When tetragonal C3Si in P-4m2, No. 115 ((001) biaxial strain, ε = +2%) is calculated with RPBE, the lowest zone-centre optic mode frequency (negative when imaginary) is 470.2 cm-1 and the relative permittivity εr (electronic contribution, averaged over directions) is 7.205. When orthorhombic ordered Sn0.5Ge0.5 in Imm2, No. 44 is calculated with PET-OMAD-S (machine-learned potential), the mean atomic volume is 28.5 Å^3/atom.